Calculated properties

clean Si(001)-2×1, strained by +1.5% in its plane, reaction SiHCl3(g) → SiHCl2* + Cl* (dissociative adsorption; the two halves go to the two atoms of one dimer) at whichever two nearby dimer atoms give the lowest path (bare Si and bare Si), 2.44 nm² cell by r2SCAN+rVV10 → ZPE(TS) − ZPE(adsorbed state) -0.01 eV, ΔE_ZPE of the TS with respect to the separated reactants 0.00 eV, ZPE contribution to the adsorption energy of the precursor state before reaction 0.01 eV, zero-point energy correction to the reaction energy from the separated reactants to the product 0.03 eV
W on S's site in free-standing monolayer WS2 (2H) under 4% biaxial tension by HSE06 (remark: a charge is only barely stable) → q at EF = E_VBM + Eg/2 0.00 e, highest accessible stable charge state q 1 e, most negative stable charge state -1 e
gas-phase reaction Al(CH3CH(CH2)CH3)Br2 → Al(CH3CH(CH2)CH3)Br + Br by ωB97M-V//PBE0-D3(BJ) in PySCF (remark: not checked against measurements) → heat of reaction, ΔH, at 298 K 426.6 kJ/mol
dehydrated a-SiO2 surface carrying free OH groups (1.4 per nm²) alongside strained, exposed Si atoms, C atom (in C5HF6O2; bonded to O and 2 C; one of 2 alike) of reacted hexafluoroacetylacetone (enol) (split into C5HF6O2 (on Si) and H (on O)), coverage 0.69 per nm² by r2SCAN ΔSCF on r2SCAN+rVV10 geometries (remark: not checked against measurements; one small patch, and a learned potential made the glass; the surface is metastable, as it has a lower form; other products may be lower) → C 1s binding energy shift relative to C bonded to O and 2 C in gas-phase Hhfac (heavy-atom neighbors at 1.31, 1.36 and 1.52 Å) -0.54 eV, initial-state part of the C 1s shift (relative to C bonded to O and 2 C in gaseous Hhfac, 1.31, 1.36 and 1.52 Å from its heavy neighbours) -0.12 eV, final-state (screening) part of the C 1s shift (relative to C bonded to O and 2 C in gaseous Hhfac, 1.31, 1.36 and 1.52 Å from its heavy neighbours) -0.42 eV
initially bare Pt(111), after adsorbing 3.7 H per nm², 0.80 nm² cell by r2SCAN+rVV10 (remark: from a provisional projection; r2SCAN+rVV10's magnetism here may be an artefact) → average ICOHP of the H-Pt bonds for added H coordinated to 1 Pt -3.85 eV, mean hydrogen–platinum bond order (ICOBI) for added hydrogen bound to 1 Pt 0.65
H interstitial in amorphous In-Ga-Zn-O (In:Ga:Zn = 2:3:1), 174-atom sample no. 3 by r²SCAN (remark: a learned potential made the glass; not checked against measurements; the RPA puts such levels lower in energy; the trap may ionise in a larger cell) → EC − ε(+1/-1) with each charge state at its lowest-energy site -0.53 eV
Cu(dmap)2 adsorbed on Al-terminated θ-CuAl2(001), dmap: 1-dimethylamino-2-propoxide by RPBE//rev-vdW-DF2 (remark: the same calculation in rev-vdW-DF2 missed its lab check) → Ead (negative = bound) -2.69 eV, formation energy referenced to solid Cu and gas-phase CH4, H2O, NH3 and H2 10.41 eV
D022 Al3Nb(112) / 2.4 O atoms per nm² / D022 Al3Nb(112) junction, listed from the bottom up, close-packed rows parallel, the two leads aligned by LAK + Landauer transport (remark: the same calculation in r2SCAN missed its lab check on sharp joins of pure metals; an idealized interface; sensitive to the cell, as the crystal has few channels) → resistance–area product (RA) 8.05 fΩ m², mean reflection coefficient for electrons 43.4 %, area-normalized Landauer conductance 0.05396 ×10¹⁵ S/m²
a-InGaZnO4 model prepared by cooling at 270 K/ps, O atom (bonded to 1 In, 2 Ga and 1 Zn; to 1 In, 1 Ga and 1 Zn without the defect; 3.31 Å from the defect) at interstitial H (charge +1; as a hydroxyl; nearest metals Ga at 2.5 Å, In at 2.7 Å, Zn at 3.0 Å, In at 3.2 Å and Ga at 3.6 Å) by HSE06 on r2SCAN geometries (remark: such values missed their lab check; a learned potential made the glass) → ¹⁷O QCC (C_Q) -4.57 MHz
amorphous HfO2 with 6.7 OH/nm², reaction O-[C3H9Si]* + Hf(OtBu)4 → O-Hf(OtBu)3* + [C3H9Si]OtBu (Hf(OtBu)4 = tetrakis(tert-butoxo)hafnium) at a full inhibitor layer of (dimethylamino)trimethylsilane (bound by SiMe3(NMe2) + H* → SiC3H9* + C2H7N; 2.5 per nm²), less one molecule per cell,, 1.19 nm² cell, gas at 10 Pa by transition-state theory on optB88-vdW//r2SCAN+rVV10 (remark: not checked against measurements; an unconfirmed saddle; crowded by its periodic images; one patch of a glass that a learned potential made; the separated products may be too high; with estimated vibrations) → log10 of net reaction events per site per second at 150 °C, disregarding competing reactions -14.5, log10 of net reaction events per site per second at 250 °C, disregarding competing reactions -11.7, log10 of net reaction events per site per second at 350 °C, disregarding competing reactions -11.1
CdPd5P [P4/mmm], r2SCAN structure by r2SCAN + SOC + Boltzmann transport with a constant mean free path (remark: the same calculation in r2SCAN missed its lab check; the mean Hall coefficient's sign depends on the scattering that is assumed) → 295 K ordinary Hall coeff. (low field, B along a, − for electrons, + for holes) 3.62 ×10⁻¹⁰ m³/C, low-field ordinary RH (295 K, H ∥ c) -0.441 ×10⁻¹⁰ m³/C, orientationally averaged weak-field ordinary Hall coefficient at 295 K 2.26 ×10⁻¹⁰ m³/C
the aqueous conversion of [PbF(OH)(H2O)2] (seesaw, singlet) to [PbF(OH)] (bent, singlet), balanced by liquid water by LC-ωPBE-D3(BJ)/SMD//B3LYP-D4 with no outer waters (remark: not checked against measurements) → ΔG° at 25 °C -5.7 kJ/mol
the Σ75 (7-51)[11-2] symmetric tilt grain boundary in fluorite NiSi2 by r2SCAN + Landauer transport (remark: this method missed its lab check on pure metals' clean boundaries; a lower structure may exist; may depend on the cell's size; may not be converged) → resistance–area product (RA) 3.33 fΩ m², mean reflection coefficient for electrons 64.4 %, area-normalized Landauer conductance 0.1933 ×10¹⁵ S/m²
the gas-phase reaction NiCl2(NH2Me) → NiCl2 + MeNH2 by CCSD(T)//PBE0-D3(BJ) (remark: the program warned about an electronic state) → enthalpy of bond dissociation at 298 K 153.4 kJ/mol
4H-SiC [P63mc], W(i), 4H polytype, neutral by r²SCAN → W–C interatomic distance (3 closest C neighbours) 2.20 Å, radial force constant kr between W and each of its 3 nearest C neighbours 15.2 eV/Å², W–Si interatomic distance (3 closest Si neighbours) 2.23 Å, radial force constant kr between W and each of its 3 nearest Si neighbours 18.0 eV/Å², tungsten–carbon separation for the 4th to 6th closest neighbouring carbon atoms 2.33 Å, W–C stretching force constant for the 4th to 6th nearest C atoms 6.4 eV/Å²
bare alpha-Al2O3 (0001), O atom (bonded to H and C; donating an H bond to O) of intact adsorbed CF3COOH, coverage 0.73 per nm² by HSE06 ΔSCF on r2SCAN+rVV10 geometries (remark: its lab check passed, but had no case like this; at best metastable, as a reacted form is lower; a bond of the surface opens) → O 1s XPS peak position on a binding-energy scale zeroed at the adsorbate-free surface's vacuum level and calibrated with one measured line 537.30 eV, oxygen 1s core-electron binding energy shift (ΔCEBE) from the same level in the substrate 2.07 eV
(110) slab in vacuum with 10 cation layers cleaved from bulk rock-salt GaN (space group Fm-3m), bare by r2SCAN+rVV10 (remark: not checked against measurements; it may have no barrier to the lower form; only metastable) → specific surface energy (mean of both faces) 2.36 J/m², ΔE vs. bulk WZ (P63mc) 1238.7 meV per cation, E − E_min (E_min: lowest energy found for this film) 79 meV per cation, absolute difference in E_vac between the top and bottom surfaces 0.00 eV
C2H2 adsorbed on bare W(110), coverage 0.88 per nm², intact by r2SCAN+rVV10 (remark: some Bader basins are ill defined) → Q_Bader(adsorbate), net -1.33 e
the reaction COOH* → COH* + O* on Mo(110) by r2SCAN+rVV10//rev-vdW-DF2 (remark: the same calculation in rev-vdW-DF2 missed its lab check) → barrier height from the adsorbed reactant to the transition state 0.38 eV
tausonite (TiSrO3), Sn(Sr) by DD-RSH-CAM (remark: a further charge may be stable) → highest stable charge q 2 e, lowest stable charge state 0.00 e
TaN [P-6m2], WC-type structure, in uniaxial strain normal to (11-20), lateral lattice held by r²SCAN → interatomic distance of the most elongated Ta-N neighbor pair at 0% strain in tension 2.226 Å, interatomic distance of the most elongated Ta-N neighbor pair at 1.2% strain in tension 2.237 Å, interatomic distance of the most elongated Ta-N neighbor pair at 3% strain in tension 2.254 Å, interatomic distance of the most elongated Ta-N neighbor pair at 6% strain in tension 2.284 Å, interatomic distance of the most elongated Ta-N neighbor pair at 9% strain in tension 2.315 Å, interatomic distance of the most elongated Ta-N neighbor pair at 12% strain in tension 2.347 Å
amorphous oxide with a metal composition of In:Ga:Zn = 3:1:1, O atom (bonded to 4 In at 2.14 to 2.28 Å), defect-free, quenched sample 2 by r2SCAN with semicore states (remark: such values missed their lab check; a learned potential made the glass) → ¹⁷O QCC (C_Q) 2.21 MHz
O-loss channel forming PdBr⁻ in DEA to gaseous PdOBr by CCSD(T)//ωB97X-D3(BJ) (remark: not checked against measurements) → thermochemical threshold at 0 K 0.31 eV
clean Cu(111) vs. amorphous SiO2 with 4.1 OH/nm², initial uptake of tetraisopropoxohafnium after the inhibitor bis(dimethylamino)dimethylsilane (100 Pa; a full layer wherever it stays), precursor at 10 Pa by transition-state theory on optB88-vdW//r2SCAN+rVV10 (no better than guessing on published processes) (remark: r2SCAN+rVV10 missed its lab check on sticking probabilities; first steps on ideal surfaces, not a film's selectivity; one patch of a glass that a learned potential made; the slab has a lower form; this approach missed its lab check on selectivity; uptake on Cu(111) may be too high; uptake on SiO2 may be too high) → log10 of the uptake rate ratio of Cu(111) to SiO2 at 150 °C 2.8